DFT results

Crystal  Symmetry  System  Functional  Calculated energy band gap [eV]
tetragonal AlZn2Ti5  I4/mmm  (100)-oriented surface, 4.0-Å-thick slab  DFT-PBEsol  0.00
Hf6Sb2As  -  (10-10) film, about 13 Å thick (on the ordered crystal's own axes)  DFT (LDA)  0.00
orthorhombic SnAu2BaS4  I222  (010)-oriented surface, 3.8-Å-thick slab  hybrid DFT (HSE06)  2.90
hexagonal InRhY  P-62m  (10-10)-oriented surface, 12.8-Å-thick slab  DFT (r2SCAN)  0.00
monoclinic CrAgO3F  C2/m  -  HSE06+D3  3.22
Cs2PoI6  Fm-3m  (111) surface, 13.5 Å film  DFT (r2SCAN)  1.99
MnAlSi  I4mm  (110) surface, 6.4 Å film  DFT (r2SCAN)  0.00
cubic AuSn3Ta12  Fm-3  -  SG4  0.00
monoclinic MoLaN3  P21/m  -  rev-vdW-DF2  1.40
orthorhombic TlK2Cl3  Immm  (001)-oriented surface, 13.3-Å-thick slab  hybrid DFT (HSE06)  4.62
orthorhombic PbCoLaGeSi  Imm2  -  r2SCAN+rVV10  0.00
Sn2Ca4N  -  slab cut parallel to the (001) plane, ~7 Å thick, indexed on the ordered crystal's axes  hybrid DFT (HSE06)  0.00
monoclinic Cd4Mg2S2Te3Se  C2  -  hybrid DFT (HSE06)  0.34
Al5P3Sb2  Imm2  (100) surface, 6.1 Å film  HISS  0.93
trigonal Mo2BaO6  P-31m  -  DFT (r2SCAN)  0.00
monoclinic NbZrTe4  C2/m  free-standing 2D crystal, 2-layer  HSEsol  0.00
TlCdFBr2  P21/m  sheet, 2 layers  hybrid DFT (HSE06)  4.26
orthorhombic PbSnRh6  Cmmm  -  HSE12  0.00
ScAl5N6  P31m  (10-10) surface, 4.8 Å film  hybrid DFT (HSE06)  3.40
rhombohedral Al2GaNi4Y  R-3m  (11-20)-oriented surface, 4.0-Å-thick slab  HISS  0.00
trigonal NiSrTeO6  P312  -  DFT (r2SCAN)  1.70
tetragonal Sn2ZrHfS8  I-4m2  (100)-oriented surface, 12.5-Å-thick slab  r2SCAN+D3(BJ)-ATM  0.87
tetragonal Mo4Sc3  I4/mmm  (001)-oriented surface, 12.6-Å-thick slab  hybrid DFT (HSE06)  0.00
orthorhombic Zn8N4H3F  C222  -  r2SCANh  1.98